harmonic transition-state theory on rev-vdW-DF2 gives the decomposition of adsorbed AlH(N(CH3)3) into adsorbed Al(N(CH3)3) and an adsorbed H atom on Ir(111) (remark: this method missed its lab check on barriers) a log10(k_rev/s⁻¹) at 300 °C, per site at unit coverages of 12.2. harmonic transition-state theory on r2SCAN+rVV10//rev-vdW-DF2 predicts that the elementary step RuH(PF2)(PF3)2* + * → RuH(PF3)2* + PF2* on Ru(0001) (remark: the same calculation in rev-vdW-DF2 missed its lab check on barriers; a bond is so stretched that an adsorbate may be little more than its pieces; a ligand is bound by another atom than usual; the saddle has no imaginary mode on a rigid slab; an earlier saddle may be higher) has a log10(k_rev/s⁻¹) at 300 °C, per site at unit coverages of 8.1. harmonic transition-state theory on RPBE//rev-vdW-DF2 gives the reaction NH* → H* + N* on Al/Ni-terminated NiAl(110) precovered with 10.7 O per nm² (0.94 nm² cell) (remark: the surface itself rearranges) a log10(k_rev/s⁻¹) at 300 °C, per site at unit coverages of 3.9. harmonic transition-state theory on rev-vdW-DF2 gives the reaction SiBr3CH3* → SiBr2CH3* + Br* on Si-terminated Mo3Si(110) (remark: this method missed its lab check on barriers; DFT didn't follow the whole path) a log10(k_rev/s⁻¹) at 300 °C, per site at unit coverages of -1.1 and a log10 of the reactive sticking coefficient at 300 °C of -0.8. harmonic transition-state theory on optB88-vdW//rev-vdW-DF2 gives the reaction Al(MeCp)I* → Al(MeCp)* + I* on Al/Sc-terminated Al3Sc(111) (remark: the same calculation in rev-vdW-DF2 missed its lab check on barriers) a log10(k_rev/s⁻¹) at 300 °C, per site at unit coverages of 10.3. harmonic transition-state theory on RPBE//rev-vdW-DF2 predicts that *AlCl2 → *AlCl + *Cl over W(110) has a log10(k_rev/s⁻¹) at 300 °C, per site at unit coverages of 5.7. harmonic transition-state theory on optB88-vdW//rev-vdW-DF2 predicts that H2O2_ad → 2 OH_ad on Mo(110) (remark: the same calculation in rev-vdW-DF2 missed its lab check on barriers; no saddle, as the path falls straight to the products; a reactant or product has no intact minimum) has a log10(k_rev/s⁻¹) at 300 °C, per site at unit coverages of -24.0. harmonic transition-state theory on RPBE//rev-vdW-DF2 gives CoI(ads) → Co(ads) + I(ads) on mixed Al/Co-terminated CoAl(110) (remark: may include the slab's own magnetism; the program warned about an electronic state; no saddle, as the path falls straight to the products) a log10(k_rev/s⁻¹) at 300 °C, per site at unit coverages of 9.3. harmonic transition-state theory on RPBE//rev-vdW-DF2 predicts that the elementary step Mo(NH2)Cl3* → Mo(NH)Cl3* + H* on β-Mo2N(001) (Mo/N termination) (remark: the program warned about an electronic state) has a log10(k_rev/s⁻¹) at 300 °C, per site at unit coverages of 1.8. harmonic transition-state theory on RPBE//rev-vdW-DF2 gives the reaction SiHCl3* → SiCl3* + H* on Rh(211) (remark: it probably has a faster way to split; further bonds break past the saddle) a log10(k_rev/s⁻¹) at 300 °C, per site at unit coverages of -0.4 and a log10 of the reactive sticking coefficient at 300 °C of -6.7. harmonic transition-state theory on r2SCAN+rVV10//rev-vdW-DF2 predicts that the reaction NH3* + O* → NH2* + OH* on Si-terminated tetragonal MoSi2(112) (remark: the same calculation in rev-vdW-DF2 missed its lab check on barriers; the surface itself rearranges; the barrier may be too low, as DFT didn't follow the whole path) has a log10(k_rev/s⁻¹) at 300 °C, per site at unit coverages of 4.7. harmonic transition-state theory on RPBE//rev-vdW-DF2 gives the reaction TiCl4* + SiCl3* → TiCl3* + SiCl4* on Si-terminated C49-TiSi2(021) (axes a < c < b) (remark: the surface itself rearranges; the path may rise further; only an estimate, as no saddle converged; further bonds break past the saddle) a log10(k_rev/s⁻¹) at 300 °C, per site at unit coverages of 13.1.